Computed values

Zr2PdAuGa2 in P-3m1 (P-3m1 order with 38% unlike pairs) was studied in r²SCAN (remark: doubtful: it includes the strain energy of another functional's geometry), where its energy relative to the P-3m1 order with 25% unlike pairs equals -5.657 meV/atom.